Simulation summary

[r²SCAN+rVV10] Cu(111)-supported Pt2 cluster, lowest heaped or upright form: d_min(Pt-Pt) in the cluster = 2.35 Å, d_min to surface Cu = 2.41 Å, qB(cluster) = -0.50 e, ms of the cluster (Hirshfeld, net) = 1.2 μ_B, E_adh, frozen free-cluster reference (positive = bound) = 3.58 eV
[r²SCAN+rVV10] adsorbed Pt 2-mer on O-modified Ru(0001) (2×2 adlayer, θ = 1/4, hcp threefold sites), lowest heaped or upright form (remark: the slab's magnetism may be an artefact): d_min(Pt-Pt) in the cluster = 2.32 Å, d_min to surface Ru = 2.45 Å, qB(cluster) = -0.33 e, ms of the cluster (Hirshfeld, net) = 0.4 μ_B, E_adh, frozen free-cluster reference (positive = bound) = 3.86 eV
[r²SCAN+rVV10] W(110)-supported Pt3 cluster, lowest heaped or upright form: d_min(Pt-Pt) in the cluster = 2.50 Å, d_min to surface W = 2.51 Å, qB(cluster) = -1.71 e, ms of the cluster (Hirshfeld, net) = 0.0 μ_B, E_adh, frozen free-cluster reference (positive = bound) = 11.42 eV
[r²SCAN+rVV10] a 5-atom Pt cluster on bare ZrN(100), lowest flat-lying form: d_min(Pt-Pt) in the cluster = 2.57 Å, d_min to surface Zr = 2.60 Å, qB(cluster) = -3.49 e, ms of the cluster (Hirshfeld, net) = 0.7 μ_B, E_adh, frozen free-cluster reference (positive = bound) = 16.77 eV
[r²SCAN+rVV10] Pt_6 on Si(111) terminated with 1 ML CH3, counted as one CH3 per top Si atom, lowest flat-lying form (remark: may include a change of the surface itself): d_min(Pt-Pt) in the cluster = 2.43 Å, d_min to surface H = 2.80 Å, qB(cluster) = -0.27 e, ms of the cluster (Hirshfeld, net) = 4.4 μ_B, E_adh, frozen free-cluster reference (positive = bound) = 1.18 eV
[r²SCAN+rVV10] Pt_5 cluster on the clean W-terminated WC(0001) surface, lowest heaped or upright form: d_min(Pt-Pt) in the cluster = 2.58 Å, d_min to surface W = 2.52 Å, qB(cluster) = -2.97 e, ms of the cluster (Hirshfeld, net) = 0.0 μ_B, E_adh, frozen free-cluster reference (positive = bound) = 20.02 eV
[r²SCAN+rVV10] TiN(100)-supported Pt_2 cluster (bare support), lowest heaped or upright form: d_min(Pt-Pt) in the cluster = 2.32 Å, d_min to surface N = 2.00 Å, qB(cluster) = -0.89 e, ms of the cluster (Hirshfeld, net) = 0.0 μ_B, E_adh, frozen free-cluster reference (positive = bound) = 4.79 eV
[GGA-PBEsol] a 4-atom Pt cluster on bare cubic TaN(100), distorted, lowest heaped or upright form (remark: a soft, vacancy-free slab, unlike the real crystal): d_min(Pt-Pt) in the cluster = 2.52 Å, d_min to surface N = 2.01 Å, qB(cluster) = -1.28 e, ms of the cluster (Hirshfeld, net) = 0.0 μ_B, E_adh, frozen free-cluster reference (positive = bound) = 10.76 eV
[r²SCAN+rVV10] clean m-HfO2(-111) surface with an adsorbed Pt_6 cluster, lowest heaped or upright form: d_min(Pt-Pt) in the cluster = 2.51 Å, d_min to surface O = 2.00 Å, qB(cluster) = -0.28 e, ms of the cluster (Hirshfeld, net) = 0.2 μ_B, E_adh, frozen free-cluster reference (positive = bound) = 8.20 eV
[r²SCAN+rVV10] a 4-atom Pt cluster on monolayer MoS2, lowest heaped or upright form: d_min(Pt-Pt) in the cluster = 2.55 Å, d_min to surface S = 2.17 Å, qB(cluster) = 0.01 e, ms of the cluster (Hirshfeld, net) = 1.7 μ_B, E_adh, frozen free-cluster reference (positive = bound) = 5.11 eV
[r²SCAN+rVV10] a 5-atom Pt cluster on bare TaC(100), lowest flat-lying form: d_min(Pt-Pt) in the cluster = 2.67 Å, d_min to surface C = 1.95 Å, qB(cluster) = -2.12 e, ms of the cluster (Hirshfeld, net) = 0.0 μ_B, E_adh, frozen free-cluster reference (positive = bound) = 16.65 eV
[GGA-PBEsol] Ti(0001)-supported Pt2 cluster, lowest flat-lying form (remark: includes a change of the slab's own moment; the program warned about an electronic state; the slab's magnetism may be an artefact): d_min(Pt-Pt) in the cluster = 2.99 Å, d_min to surface Ti = 2.42 Å, ms of the cluster (Hirshfeld, net) = 0.0 μ_B, E_adh, frozen free-cluster reference (positive = bound) = 13.44 eV
[RPBE] a 3-atom Pt cluster on Co(0001), lowest flat-lying form: d_min(Pt-Pt) in the cluster = 2.63 Å, d_min to surface Co = 2.43 Å, qB(cluster) = -1.20 e, ms of the cluster (Hirshfeld, net) = 1.4 μ_B, E_adh, frozen free-cluster reference (positive = bound) = 8.70 eV
[r²SCAN+rVV10] a 4-atom Pt cluster on monolayer h-BN, lowest flat-lying form (remark: the flat form may be barely stable, or a saddle): d_min(Pt-Pt) in the cluster = 2.47 Å, d_min to surface N = 2.02 Å, qB(cluster) = -0.21 e, ms of the cluster (Hirshfeld, net) = 1.9 μ_B, E_adh, frozen free-cluster reference (positive = bound) = 1.33 eV
[r²SCAN+rVV10] Pt_3/hydroxylated α-Al2O3(0001) with 15.3 μ-OH per nm², lowest heaped or upright form: d_min(Pt-Pt) in the cluster = 2.39 Å, d_min to surface H = 2.08 Å, qB(cluster) = -0.14 e, ms of the cluster (Hirshfeld, net) = 2.0 μ_B, E_adh, frozen free-cluster reference (positive = bound) = 2.83 eV
[r²SCAN+rVV10] a 6-atom Pt cluster on Ta(110), lowest flat-lying form: d_min(Pt-Pt) in the cluster = 2.78 Å, d_min to surface Ta = 2.54 Å, qB(cluster) = -5.40 e, ms of the cluster (Hirshfeld, net) = 0.0 μ_B, E_adh, frozen free-cluster reference (positive = bound) = 35.49 eV